Simulation summary

Cd2SeO in P-4m2, #115; PET-OMat-S (machine-learned potential) (remark: doubtful: the cell and its end members may not have kept one structure); energy of mixing from CdSe and CdO in the F-43m structure 91.74 meV/atom